Simulation summary

Formula, Space group, System, Method, Result, experimental value
Mo2WGe2, "P4/mbm, no. 127", -, SOGGA, formation energy from the elements 0.1 eV per atom, -
RuPtPdSi3, P4mm, -, PBEsol, formation energy from the elements -0.4 eV per atom, -
B3 beryllium telluride, -, "[110] axis strained by +2.4%, remaining dimensions unchanged", HSE06, calculated minimum direct energy gap 4.274 eV; directionally averaged hole effective mass (harmonic mean) 0.284 m0; energy difference ΔE with respect to the unstrained lattice 4.771 meV/atom; uniaxial stress σ (positive in tension) 2.793 GPa, unstrained BeTe (F-43m): smallest direct gap = 4.1 eV (298 K)
Au3In, "Pmmn, no. 59", under +2.25% shear between [010] and [100], r2SCAN, N(E) within ~0.2 eV of EF 0.292 states/eV per atom; energy difference ΔE with respect to the unstrained lattice 1.053 meV/atom; shear stress τ 0.737 GPa, -